Computed values

When [YF(H2O)7]2+ in water (spin singlet, dodecahedral coordination) is calculated with ωB97M-V/SMD//B3LYP-D4 with no outer waters, the HOMO energy is -12.078 eV, the LUMO energy (may be a diffuse state) is 0.326 eV, the continuum solvation energy is -932.7 kJ/mol and the dipole moment (about the center of mass) is 7.30 D. We ran ωB97M-V/SMD//B3LYP-D4 with no outer waters on the [TaOF4(OH)]²⁻ dianion in the aqueous phase (singlet state, octahedral geometry) and found that its HOMO energy is -10.446 eV, its LUMO energy (may be a diffuse state) is 1.059 eV, its continuum solvation energy is -862.9 kJ/mol and its dipole moment (about the center of mass) is 2.88 D.